At the GGA-PBEsol level, a neutral native Mn interstitial (Mn_{i}) in Cs2LiMnH6 (P-3) (30-atom cell) shows a net spin moment of the cell of 9 μB and a largest spin moment on one atom of 3.497 μB. At the PBEsol+SOC level, the (11-20) surface of MnSe (P63/mmc) (3.8 Å film) (remark: not the ground state) shows a magnetic moment of 2.1 μB per atom. At the HSE level, Mg6Zn2Se5STe2 (Fmm2) shows an energy of mixing from Mg3ZnSe3Te and Mg3ZnS3Te in the Pmm2 structure of -0.430 meV/atom. According to CAM-B3LYP, BaSr5TiO8 (P1) (close pair) (remark: doubtful: it includes the strain energy of another functional's geometry) has an interaction energy of the pair (negative for attraction) of -0.117 eV.